We ran PBE on Zr10Al6O (space group No. 162) ((11-20) in-plane biaxial strain of -1.2%) (remark: doubtful) and found that its strain-induced change in total energy is 3.064 meV/atom.